Computed values

α-Ga2O3 in R-3c, no. 167, P in an interstitial position (P_i) | hybrid DFT (HSE06) (remark: a lower state may be missing; an unsure finite-size correction; the host's gap may be too narrow; this method missed its lab check) | (+5/+3) transition level above the valence band: 2.45 eV | (+5/+3) transition level below the conduction band: 2.19 eV
oxygen interstitial defect in a-Ga-Zn-O, Ga/Zn = 1/2, site geometry at q = 0: peroxide, O(1)–Ga 1.89 Å, O(1)–Zn 2.03 Å, O(2)–Zn 2.05, 2.23, 2.24 Å | DFT (r2SCAN) (remark: a learned potential made the glass; not checked against measurements, and a related check on crystals missed; one site in one model) | (0/−2) transition level above the valence band: 0.41 eV
substitutional nitrogen impurity (N_O) in an amorphous oxide of In and Zn in the atomic ratio 2:1, at the oxygen site with four indium nearest neighbours at 2.10, 2.18, 2.26 and 2.26 Å prior to defect formation | DFT (r2SCAN) (remark: a learned potential made the glass; not checked against measurements, and a related check on crystals missed; one site in one model) | (+1/−1) transition level above the valence band: 0.96 eV
In_Sn point defect in suspended monolayer 1T-SnS2 | dielectric-dependent range-separated hybrid r2SCAN (remark: one charge is never the lowest in HSE06 (negative U); such values missed their lab check) | (+1/0) donor level above the valence band: 1.63 eV | (+1/0) donor level below the conduction band: 1.96 eV | vacuum-aligned ε(+1/0): -6.40 eV | (0/−1) acceptor level above the valence band: 1.13 eV | (0/−1) acceptor level below the conduction band: 2.46 eV | vacuum-aligned ε(0/-1): -6.90 eV
monoclinic ZrO2 in P21/c, no. 14, Re at the Zr position (Re_Zr), total magnetic moment 1 μB for q = +2 and 2 μB for q = +1 | HISS (remark: this method missed its lab check) | (+2/+1) double donor level above the valence band: 2.26 eV | (+2/+1) double donor level below the conduction band: 3.88 eV
interstitial S inside the layer in free-standing monolayer MoS2 (2H) under 2% biaxial tension | rev-vdW-DF2 (remark: the same atoms are lower as another defect; such values missed their lab check) | (+2/+1) double donor level above the valence band: -0.43 eV | (+2/+1) double donor level below the conduction band: 1.74 eV | vacuum-aligned ε(+2/+1): -6.49 eV | (+1/0) donor level above the valence band: 0.11 eV | (+1/0) donor level below the conduction band: 1.21 eV | vacuum-aligned ε(+1/0): -5.95 eV
Si, Ge–vacancy pair (Vac_Si–Ge_Si), total spin moment of 1 μB in the -1 charge state and 0 μB in the -2 charge state, with a metastable structure in the -1 charge state | hybrid DFT (HSE06) | (−1/−2) double acceptor level above the valence band: 1.00 eV | (−1/−2) double acceptor level below the conduction band: 0.14 eV
GaN, Ir at the Ga position (Ir_Ga), total magnetic moment 1 μB for q = +1 and 2 μB for q = 0 | HISS (remark: this method missed its lab check) | (+1/0) donor level above the valence band: 2.13 eV | (+1/0) donor level below the conduction band: 1.93 eV
HfZrO4 in P-1, no. 2, C in an interstitial position (C_i), atomically ordered alloy | hybrid DFT (HSE06) (remark: a lower state may be missing; the host's gap may be too narrow; this method missed its lab check) | (+4/+2) transition level above the valence band: 2.34 eV | (+4/+2) transition level below the conduction band: 3.11 eV
wurtzite BeO, Ta at the Be position (Ta_Be) | r2SCAN with HSE06 band edges (remark: spin-orbit coupling matters here, and is left out; less sure for a partly filled d or f shell; the host's gap may be too narrow) | (+1/0) donor level above the valence band: 6.82 eV | (+1/0) donor level below the conduction band: 2.74 eV | (0/−1) acceptor level above the valence band: 7.57 eV | (0/−1) acceptor level below the conduction band: 1.99 eV
AlAs, S at the As position (S_As) | HSE06 + a hydrogenic model with r2SCAN's band mass (remark: this method missed its lab check) | (+1/0) donor level above the valence band: 2.05 eV | (+1/0) donor level below the conduction band: 0.04 eV
corundum (Al2O3), Li in an interstitial position (Li_i) | DD-RSH-CAM + a hydrogenic model with r2SCAN's band mass (remark: a lower state may be missing; the host's gap may be too wide; this method missed its lab check) | (+1/0) donor level above the valence band: 9.93 eV | (+1/0) donor level below the conduction band: 0.05 eV
rutile SnO2, As at the Sn position (As_Sn) | HSE06 + a hydrogenic model with r2SCAN's band mass (remark: the host's gap may be too narrow; this method missed its lab check) | (+1/0) donor level above the valence band: 2.84 eV | (+1/0) donor level below the conduction band: 0.03 eV
zinc blende SiGe in F-43m, no. 216, F-vacancy pair (F_i–Vac_Si), ordered alloy, total magnetic moment 2 μB for q = -1 and 1 μB for q = -2 | DD-r2SCAN (remark: the same atoms are lower as another defect; the spin is unsure) | (−1/−2) double acceptor level above the valence band: 1.01 eV | (−1/−2) double acceptor level below the conduction band: 0.08 eV
C in Fd-3m, no. 227, Co in an interstitial position (Co_i) | DD-RSH-CAM (remark: a lower state may be missing; less sure for a partly filled d or f shell; this method missed its lab check) | (+1/0) donor level above the valence band: 2.65 eV | (+1/0) donor level below the conduction band: 2.91 eV | (0/−1) acceptor level above the valence band: 3.52 eV | (0/−1) acceptor level below the conduction band: 2.04 eV
bixbyite In2O3 in Ia-3, N on O's site next to interstitial H, in its lowest form at each charge | hybrid DFT (HSE06) (remark: the pair may not be bound; not checked against measurements) | (+3/0) transition level above the valence band: 1.08 eV | pressure coefficient of the energy separation from the VBM up to the (+3/0) level: -22 meV/GPa | d[E_C − ε(+3/0)]/dP: 59 meV/GPa